Compound  System  Theory  Remark  Bader charge of Mo (ground state) [e]  Bader charge of Mo (with the core hole, counting its charge) [e]
clean Mo(110)  surface Mo atom (bonded to 10 Mo, and to 3 O of the adsorbate; 0.1 Å below the adsorbate-free surface's top heavy atom) beside intact adsorbed RuO4, 0.89 nm⁻² coverage  r2SCAN on r2SCAN+rVV10 geometries  partly dissociated, with a bond stretched by over 18%; at best metastable, as a reacted form is lower  0.68  0.23